Computed values

| formula | symmetry | system | method | mean radial shift ⟨Δr⟩ of the defect's first neighbours (negative if inward) [Å] | maximum host-atom displacement Δr_max [Å] |
|---|---|---|---|---|---|
| CaIrGa3 | I4mm | point defect Ca_Ga^0 (8-fold site), supercell of 25 atoms | DFT-PBEsol | 0.098 | 0.248 |